Simulation summary

Q: What does DFT-PBEsol give for the band of the antisymmetric Si-O stretch of O bonded to two Si (one mode per cell) at the reacting site after the step O-SiMe3* + SiH2Cl2 → O-SiH2Cl* + SiMe3Cl (earlier: SiMe3(NMe2) binds at O-H and loses NMe2 as HNMe2) on α-cristobalite SiO2(101) surface with 4.9 single silanol groups per nm² (1.6 nm² surface cell) (remark: not checked against measurements; the product may have lower forms; rough, from few k-points)?
A: The IR band intensity per simulation cell (sum over both field directions parallel to the surface) is 92 km/mol.

Q: What does DFT-PBEsol give for the band of the Ge-H stretch of GeH bonded to three Si (one mode per cell) at the reacting site before the step H* + H* → H2(g) (at an adatom and the nearest rest atom (Si-H and Ge-H)) on otherwise clean Si(111)-2×2 with adatoms (1.5 nm² surface cell) (remark: not checked against measurements)?
A: The integrated IR absorption intensity per cell, polarised along the surface normal is 9.5 km/mol.

Q: What does DFT-PBEsol give for the band of the Mo-O stretch of O bonded to Mo and Ru (one mode per cell) at the reacting site after the step MoO2Cl2 → MoO2Cl* + Cl* on Ru(0001) with hcp-site O at one-quarter-monolayer coverage in a (2×2) arrangement (1.0 nm² surface cell) (remark: not checked against measurements; the product may have lower forms)?
A: The integrated IR absorption intensity per cell, polarised along the surface normal is 0.8 km/mol.

Q: What does DFT-PBEsol give for the band of the O-H stretch of OH bonded to Ga (one mode per cell) at the reacting site before the step O-AlCl2* + H2O → O-AlCl(OH)* + HCl (earlier: AlCl3 monomer binds at O-H and loses Cl as HCl) on amorphous InGaZnO4 surface carrying 6.9 × 10¹⁴ OH/cm² (1.2 nm² surface cell) (remark: not checked against measurements; one small patch, and a learned potential made the glass; rough, from few k-points)?
A: The IR band intensity per simulation cell (sum over both field directions parallel to the surface) is 57 km/mol.

Q: What does r2SCAN+rVV10 give for the band of the bend of SiH bonded to two Cl and N (mixed with the symmetric Si-N stretch of NH bonded to two Si; skeletal bend at SiH bonded to two Cl and N; the lower in wavenumber of 2 such; one mode per cell) at the reacting site after the step N-H* + SiHCl3 → N-SiHCl2* + HCl on β-Si3N4(0001) with 6.0 NH2 and 6.0 NH per nm² (1.5 nm² cell) (remark: not checked against measurements; the product may have lower forms)?
A: The integrated IR absorption intensity per cell, polarised along the surface normal is 20 km/mol.